DFT results

Compound	Symmetry	System	Functional	Remark	Result	measured
trigonal manganese ditelluride	P-3m1, no. 164	-	r²SCAN+rVV10	-	bulk modulus B 36 GPa	MnTe2 (pyrite, Pa-3): bulk modulus = 32.4 GPa
rhombohedral Cd2Al2O5	R3m, no. 160	-	HSE06	-	volume per atom 11.7 Å3/atom	-
orthorhombic W2IrRh	Pmm2, no. 25	-	r2SCAN	-	computed bandgap energy 0.00 eV	-
full-Heusler Co2FeAl	-	-3% biaxial strain in the (001) plane	r2SCAN	-	volume per atom 11.0 Å3/atom	-
orthorhombic MgCdZr2Zn2	Imma, no. 74	-	r²SCAN+SOC	-	volume per atom 19.3 Å3/atom	-
monoclinic HfNbSi4C6	Cm, no. 8	-	PET-MAD-S 1.6 (machine-learned potential)	without LO-TO splitting	highest phonon wavenumber at q = 0 (without LO–TO splitting) 805 cm⁻¹	-
trigonal NaLaHgBr6	P312, no. 149	at 1 GPa	HSE06	-	lowest q = 0 optical phonon frequency ν_opt (minus sign if imaginary) 17.87 cm⁻¹	-
rhombohedral ScAlN2	R-3m, no. 166	at 8 GPa	r2SCAN	-	a-axis lattice constant 3.008 angstrom; lattice constant c 14.62 angstrom; ρ_calc 4.348 g/cc; average nearest-neighbor distance 2.093 angstrom; shortest N–neighbor distance in the first coordination shell 2.063 angstrom; maximum distance from N to its first-shell neighbors 2.183 angstrom	-
monoclinic aluminum orthoniobate	-	+1% biaxial strain in the (001) plane	LDA	-	E_strain 2.862 meV/atom; mean biaxial stress (tension positive) 3.938 GPa	-
cubic Pd7Li	Fm-3m, no. 225	-	MACE-MPA-0 (machine-learned potential)	-	volume per atom 15.2 Å3/atom	-
trigonal TiSi2C3	P3m1, no. 156	-	PET-OMAD-S+D3(BJ) (machine-learned potential)	-	stiffness matrix element C44 36.76 GPa; νH 0.318	-
orthorhombic B2NP	Pmc2_1, no. 26	+1.2% biaxial strain in the (001) plane	rSCAN	-	volume per atom 8.8 Å3/atom	-